First-principles data

MgO: MgO with 2 B and 1 H added, and 2 Mg removed, in charge state +1, structure 5de605 by PBEsol -> energy relative to the initial configuration 0.78 eV
triclinic Tl8Si3Te3Se7 [P1] by HSE06+D3 -> calculated Eg (direct) 1.42 eV, ρ_calc 7.10 g/cm^3, decomposition energy (negative if stable) 35 meV atom⁻¹
trigonal Na3ScBr6 [P-31c] by r2SCAN+rVV10 -> magnetic moment 0.00 μ_B/atom
Th3Ir3Sn2Ge [Amm2] by PBEsol -> ΔHf -0.90 eV/atom
polycrystal of Al + 1% Y with 200 nm grains separated by Σ5(310) boundaries by PBE -> ΔE (segregation) -1.41 eV
CsBa2NbO5 [I4/mcm] by HSE06 -> calculated Eg (direct) 3.46 eV
rhombohedral rubidium hexafluoroantimonate (RbSbF6) [R-3] by r2SCAN+rVV10 -> mh* along the heaviest direction 35.61 mₑ, VB1–VB2 splitting at the VBM 0.10 eV, smallest splitting between the lowest and next conduction bands near the conduction band minimum 5.00 eV, smallest separation ΔE_min to the next band for near-edge hole states 0.00 eV
trigonal Li4Mg5O7 [P-3m1] by r2SCAN -> elongation of the Wulff shape 1